formula; system; theory; remark; result
pristine Cu(100); ordered monolayer of the phosphonic acid C18H39O3P (R-PO(OH)2 → RPO3* + H2, R = octadecyl), 3.94 molecules/nm², 1 per cell; BEEF-vdW on rev-vdW-DF2 geometries; "this kind of calculation missed its lab check; such changes were mostly too negative"; work function difference (coated minus uncoated) 0.17 eV
pristine α-Al2O3(0001); ordered monolayer of the alcohol C10H5F17O (R-OH → RO* + H*, R = 1H,1H,2H,2H-perfluorodecyl, H* on a surface anion), 2.56 molecules/nm², 1 per cell; BEEF-vdW on rev-vdW-DF2 geometries; "this kind of calculation missed its lab check; such changes were mostly too negative"; ΔΦ (vacuum level shift, no band bending) -0.18 eV
pristine m-HfO2(001); ordered monolayer of the phosphonic acid C18H39O3P (R-PO(OH)2 → RPO3H* + H*, R = octadecyl, H* on a surface anion), 3.79 molecules/nm², 1 per cell; optB88-vdW on rev-vdW-DF2 geometries; "this kind of calculation missed its lab check; such changes were mostly too negative"; ΔΦ (vacuum level shift, no band bending) -1.55 eV